{"compound": "4H-SiC", "system": "substitutional fluorine on the carbon site next to substitutional vanadium on the silicon site, 4H polytype, charge -1, spin 3/2, on the hexagonal site of Si and the quasi-cubic site of C, about Cs symmetry, nucleus: C with 4 Si at 1.88 to 1.93 Å, 3.45 Å from the atom with the most spin, mean of 2 alike", "method": "hybrid DFT (HSE06)", "smallest-magnitude principal component of the carbon-13 HFC tensor [MHz]": 10.4, "¹³C hyperfine tensor eigenvalue with the second-largest absolute value [MHz]": 10.7, "principal ¹³C hyperfine coupling constant of largest magnitude [MHz]": 15.0, "core contribution to A_iso(¹³C) [MHz]": -0.95}
{"compound": "diamond (C)", "system": "silicon–vacancy pair, charge 0, spin 1, about D3d symmetry, nucleus: C with 4 C at 1.52 to 1.55 Å, 1.52 Å from the atom with the most spin, mean of 12 alike", "method": "hybrid DFT (HSE06)", "smallest-magnitude principal component of the carbon-13 HFC tensor [MHz]": -0.60, "¹³C hyperfine tensor eigenvalue with the second-largest absolute value [MHz]": -3.29, "principal ¹³C hyperfine coupling constant of largest magnitude [MHz]": -4.02, "core contribution to A_iso(¹³C) [MHz]": -0.72}